First-principles data

Task: estimate the r²SCAN+rVV10 result for a freestanding (111)-oriented Hf0.5Zr0.5O2 thin film 5 cation layers thick, cut from the ferroelectric orthorhombic Pca2_1 phase (polar axis c, Hf and Zr in alternate planes, with 1 × (3 O replaced by 2 N) on each face per 45 Å² cell) (remark: not checked against measurements; includes the effect of the field from its faces' net charge).
Answer: excess stress per face along the cell's 7.14 Å edge (positive if tensile) 3.74 N/m, excess stress per face perpendicular to the cell's 7.14 Å edge (positive if tensile) 1.45 N/m and magnitude of the shear excess stress per face along the cell's 7.14 Å edge 0.12 N/m